Q: What does PBE0-D3(BJ)//ωB97X-D3(BJ) give for the gas-phase dissociative ionization e⁻ + GaMe(vinyl) → GaMe⁺ + C2H3 + 2 e⁻ (remark: not checked against measurements)?
A: The thermochemical reaction threshold ΔE(0 K) is 9.50 eV.

Task: estimate the ωB97M-V//ωB97X-D3(BJ) result for the gas-phase dissociative ionization e⁻ + GaCl2(Me-amd) → GaCl2 + Me-amd⁺ (rearranged) + 2 e⁻ (Me-amd: N,N'-dimethylacetamidinato) (remark: not checked against measurements).
Answer: thermochemical reaction threshold ΔE(0 K) 12.29 eV

Task: estimate the B2GP-PLYP-D3(BJ)//ωB97X-D3(BJ) result for the gas-phase dissociative ionization e⁻ + GeMe3(NEt2) → GeMe2(NEt2)⁺ + CH3 + 2 e⁻ (remark: not checked against measurements).
Answer: thermochemical reaction threshold ΔE(0 K) 8.73 eV

Q: What does ωB97M-V//ωB97X-D3(BJ) give for the reaction CoCl2(NH2)(g) + e⁻ → CoCl2⁺(g) + NH2(g) + 2e⁻ (remark: not checked against measurements)?
A: The thermochemical reaction threshold ΔE(0 K) is 12.07 eV.

Q: What does PBE0-D3(BJ)//ωB97X-D3(BJ) give for the reaction TiH3Cl(g) + e⁻ → TiH2Cl⁺(g, rearranged) + H⁻(g) + e⁻ (remark: not checked against measurements)?
A: The thermochemical reaction threshold ΔE(0 K) is 8.95 eV.

Q: What does PBE0-D3(BJ)//ωB97X-D3(BJ) give for the F-loss channel forming CFBr2⁻ in DEA to gaseous CF2Br2 (remark: not checked against measurements)?
A: The thermochemical reaction threshold ΔE(0 K) is 2.52 eV.

Task: estimate the B2GP-PLYP-D3(BJ)//ωB97X-D3(BJ) result for the reaction SiFCl2I(g) + e⁻ → SiFCl2⁺(g) + I⁻(g) + e⁻ (remark: not checked against measurements).
Answer: thermochemical reaction threshold ΔE(0 K) 8.39 eV

Q: What does CCSD(T)//ωB97X-D3(BJ) give for the gas-phase dissociative ionization e⁻ + Mg(allyl)2 → Mg(allyl) + allyl⁺ + 2 e⁻ (remark: not checked against measurements)?
A: The thermochemical reaction threshold ΔE(0 K) is 10.32 eV.

Task: estimate the B2GP-PLYP-D3(BJ)//ωB97X-D3(BJ) result for the gas-phase dissociative ionization e⁻ + Ni(NMe2) → Ni + NMe2⁺ + 2 e⁻ (remark: not checked against measurements; the double hybrid and the other functionals disagree; spin-contaminated; an electronic state is unsure; a ground state's spin is unsure; the ion is taken intact, though it has a lower isomer).
Answer: thermochemical reaction threshold ΔE(0 K) 10.13 eV

Task: estimate the r2SCAN-D4//ωB97X-D3(BJ) result for the reaction Ru(CO)4(N2)(g) + e⁻ → Ru(CO)3(N2)⁺(g) + CO(g) + 2e⁻ (remark: not checked against measurements).
Answer: thermochemical reaction threshold ΔE(0 K) 8.94 eV

Task: estimate the B2GP-PLYP-D3(BJ)//ωB97X-D3(BJ) result for the gas-phase ion-pair formation e⁻ + Rh(EtCp)(C2H4)2 → Rh(C2H4)2⁺ + EtCp⁻ + e⁻ (remark: not checked against measurements; a ground state's spin is unsure).
Answer: thermochemical reaction threshold ΔE(0 K) 8.99 eV

Q: What does B2GP-PLYP-D3(BJ)//ωB97X-D3(BJ) give for the gas-phase dissociative ionization e⁻ + MoCp2F → MoCpF⁺ + Cp + 2 e⁻ (remark: not checked against measurements)?
A: The thermochemical reaction threshold ΔE(0 K) is 10.25 eV.

Q: What does PBE0-D3(BJ)//ωB97X-D3(BJ) give for the gas-phase dissociative ionization e⁻ + Hf(NH2)3(NMe2) → Hf(NH2)3 + NMe2⁺ + 2 e⁻ (remark: not checked against measurements; a ground state's spin is unsure; the ion is taken intact, though it has a lower isomer)?
A: The thermochemical reaction threshold ΔE(0 K) is 12.56 eV.

Task: estimate the ωB97M-V//ωB97X-D3(BJ) result for the gas-phase dissociative ionization e⁻ + WF2(NH2) → WF(NH2) + F⁺ + 2 e⁻ (remark: not checked against measurements; a ground state's spin is unsure).
Answer: thermochemical reaction threshold ΔE(0 K) 23.12 eV

Task: estimate the B2GP-PLYP-D3(BJ)//ωB97X-D3(BJ) result for dissociative electron attachment to gas-phase WOF yielding F⁻ and WO (remark: not checked against measurements; a ground state's spin is unsure).
Answer: thermochemical reaction threshold ΔE(0 K) 2.44 eV

Q: What does ωB97M-V//ωB97X-D3(BJ) give for the reaction HCOCl(g) + e⁻ → HCO⁺(g) + Cl⁻(g) + e⁻ (remark: not checked against measurements)?
A: The thermochemical reaction threshold ΔE(0 K) is 8.15 eV.